Computed values

optB88-vdW//rev-vdW-DF2 run on elementary reaction SiH₂Cl₂* → SiHCl₂* + H* on the Si-terminated (111) surface of C54-phase TiSi₂ at a preadsorbed Br coverage of 8.8 nm⁻², 1.36 nm² of surface per periodic cell (remark: the same calculation in rev-vdW-DF2 missed its lab check on clean surfaces' barriers; the surface itself rearranges; the layer rearranges into a higher form than its reference, and a lower one may exist; an adsorbed state may be short-lived; the layer has a lower arrangement that the search missed; counts from the reactant's rearranged layer; the top may be too high, as its layer is in a higher form than the reactant's; the search may have missed a lower arrangement of the layer; may include a further rebuilding of the surface; the layer is metastable) finished: reverse activation energy relative to the separately adsorbed products = 1.59 eV